Calculated properties

At the r2SCAN level, an O atom (bonded to 1 In, 1 Ga and 2 Zn; 2.92 Å from the defect) at an O vacancy (charge +2; the missing O was bonded to 1 In and 2 Zn; nearest metals In at 2.3 Å, Zn at 2.5 Å, Zn at 2.8 Å, Ga at 3.2 Å and Ga at 3.4 Å) in amorphous InGaZnO4 of low density (4.75 g/cm³) (remark: not checked against measurements; a learned potential made the glass; without the cell's charged background, about 0.2 eV higher per unit of positive charge; with the core hole its sign may differ) shows an O 1s XPS binding energy shift (initial-state approximation) referenced to the mean of all O sites in the defect-free film of 1.06 eV and an O 1s binding energy shift without final-state effects, relative to the same atom in the absence of the defect of 1.08 eV.